Calculated properties

When disilyl telluride (Pnn2, orthorhombic) is calculated with r2SCAN+rVV10, the volume is 16.3 Å^3/atom. When Ag2CuZrF8 (P-1, triclinic) is calculated with DFT (r2SCAN), the formation enthalpy is -2.51 eV per atom. We ran DFT (r2SCAN) on Sr2MnTiO6 (Fm-3m, cubic) and found that its μ_0M_s is 0.00 T. We ran DFT-PBE on divanadium nitride (Pnnm, orthorhombic) and found that its theoretical density is 6.13 g/cm³, its formation energy with respect to competing phases is 11 meV atom⁻¹, its E_coh is 6.31 eV per atom and its DOS at E_F is 0.64 per eV per atom. In experiments on V2N (P-31m), the density is 5.99 g/cm³. When AgNiF4 (P21/c, monoclinic) is calculated with hybrid DFT (HSE06), the calculated direct band gap is 2.45 eV and the theoretical density is 5.26 g/cm³. When double perovskite Cs2NaFeCl6 (Fm-3m) is calculated with DFT (r2SCAN), the formation enthalpy is -1.85 eV per atom. We ran DFT (r2SCAN) on GdWB2 (Pnma, orthorhombic) and found that its volume is 13.3 Å^3/atom. We ran DFT (r2SCAN) on TiMoB2 (Pmc21, orthorhombic) and found that its volume is 10.3 Å^3/atom. When Cu2HgGeS4 (Pc, monoclinic) is calculated with hybrid DFT (HSE06), the calculated direct band gap is 1.24 eV. Measurements on Cu2HgGeS4 (high-temperature orthorhombic, Pmn21) find a band gap of 1.6 eV. We ran DFT-PBE on Co2Ni6Al5Si3 (R3, rhombohedral) and found that its magnetic moment per atom is 0.00 Bohr magnetons per atom. We ran r2SCAN+rVV10 on IrSbTe (P213, cubic) and found that its theoretical density is 11.06 g/cm³, its formation energy with respect to competing phases is -100 meV atom⁻¹ and its E_coh is 4.78 eV per atom. In experiments on IrSbTe (P213), the density is 11.2 g/cm³ (pyrite type, 298 K, ordered, X-ray density). When KNdGeS4 (P21, monoclinic) is calculated with HSEsol (remark: 4f levels left out), the calculated direct band gap is 3.43 eV. We ran DFT (r2SCAN) on Ti2Sb (I4/mmm, tetragonal) and found that its site magnetic moment (max.) is 0.58 μ_B, its μ_0M_s is 0.00 T, its magnitude of the spin polarization at the Fermi level is 0.0 % and its energetic preference for ferromagnetism over the lowest-lying alternative ordering is -14 meV per magnetic atom. We ran r2SCAN+rVV10 on Cs2CuMnF6 (I4/mmm, tetragonal) and found that its site magnetic moment (max.) is 3.85 μ_B, its μ_0M_s is 0.30 T, its magnitude of the spin polarization at the Fermi level is 100 % and its energetic preference for ferromagnetism over the lowest-lying alternative ordering is 28 meV per magnetic atom. We ran r2SCAN+rVV10 on ZrIBr (P21/m, monoclinic) and found that its volume is 29.1 Å^3/atom. We ran DFT (r2SCAN) on beryllium silicon nitride (P-4m2, tetragonal) and found that its theoretical density is 3.27 g/cm³, its formation energy with respect to competing phases is 9 meV atom⁻¹ and its E_coh is 5.90 eV per atom. As measured, BeSiN2 (wurtzite, P63mc) has a density of 3.24 g/cm³ (calculated from lattice parameters, X-ray). We ran DFT (r2SCAN) on Sc2NiPt (Fm-3m, cubic) and found that its formation enthalpy is -0.91 eV per atom. When TbCrO4 (I41/a) (bands: r2scan) is calculated with constrained RPA (on r2SCAN's bands without spin), the on-site Coulomb repulsion U in the frontier d bands from constrained RPA is 3.2 eV, the cRPA Hund's coupling J for the frontier d bands is 0.39 eV, the correlation strength U/W of the frontier d bands from constrained RPA is 3.71 and the ratio of the intersite electron-transfer energy cost to the hopping-induced orbital broadening is 3.32. When ReIrGa2Al2 (F222, orthorhombic) (start: HSE06) is calculated with G₀W₀@HSE06, the min. E_g^dir (G0W0, HSE06 start) is 1.96 eV and the difference between the lowest direct and fundamental band gaps (E_dir − E_g) from G₀W₀ on top of HSE06 is 0.67 eV. When Co5Ga3 (Cmmm, orthorhombic) is calculated with DFT (r2SCAN), the volume is 11.6 Å^3/atom. When YHfPt2 (Pmmn, orthorhombic) is calculated with DFT (r2SCAN), the formation enthalpy is -1.24 eV per atom. When WBeB (P4/nmm, tetragonal) is calculated with DFT (r2SCAN), the calculated energy band gap is 0.00 eV. We ran DFT (r2SCAN) on EuTl3 (Pm-3m) and found that its theoretical density is 11.13 g/cm³, its formation energy with respect to competing phases is -13 meV atom⁻¹, its E_coh is 2.45 eV per atom and its DOS at E_F is 0.64 per eV per atom. We ran DFT (r2SCAN) on RuRh4Ga5 (C2/m, monoclinic) and found that its theoretical density is 10.61 g/cm³, its formation energy with respect to competing phases is -1 meV atom⁻¹, its E_coh is 4.92 eV per atom and its DOS at E_F is 0.19 per eV per atom. We ran r2SCAN+rVV10 on potassium hexachlorotantalate(V) (P312, trigonal) and found that its calculated energy band gap is 3.26 eV. We ran DFT (r2SCAN) on MnRhRuO6 (P42nm, tetragonal) and found that its volume is 10.0 Å^3/atom. When AgCuO2 (Pmmm, orthorhombic) is calculated with DFT-PBE, the formation enthalpy is -0.36 eV per atom. When Na2HfSe3 (C2/m) is calculated with DFT (r2SCAN), the theoretical density is 5.39 g/cm³, the formation energy with respect to competing phases is -125 meV atom⁻¹ and the E_coh is 4.22 eV per atom. We ran DFT (r2SCAN) on Ti6InPb (Fm-3m, cubic) (non-spin-polarized) and found that its modulus of rigidity (G) is 52 GPa and its modulus of elasticity in tension is 136 GPa. We ran DFT (r2SCAN) on ScP2 (C2/m, monoclinic) and found that its theoretical density is 3.11 g/cm³, its formation energy with respect to competing phases is 237 meV atom⁻¹, its E_coh is 4.49 eV per atom and its DOS at E_F is 0.29 per eV per atom. When Hg2Al4Po3Te5 (Pm) is calculated with r2SCAN+rVV10, the theoretical density is 6.34 g/cm³, the formation energy with respect to competing phases is 37 meV atom⁻¹ and the E_coh is 2.93 eV per atom. When K2BaTa2O7 (I4/mmm) is calculated with DFT (r2SCAN), the theoretical density is 6.48 g/cm³, the formation energy with respect to competing phases is -33 meV atom⁻¹ and the E_coh is 6.29 eV per atom.